Formula; Method; Remark; Result
tetragonal CdZnTe2 (100) [zincblende (110)]/cubic BN (110) interface; r2SCAN+rVV10; -; "interfacial work of separation 0.28 J/m²; shortest distance across the interface 3.17 Å; interface dipole (ID) -0.20 eV"
cubic ScNi2 (100)/cubic RbBr (100) interface; r2SCAN+rVV10 with HSE06 band edges; this method failed a lab check: a barrier's change between two metals on one substrate; "Ec − EF at the interface 0.85 eV; EF − Ev at the interface 4.51 eV"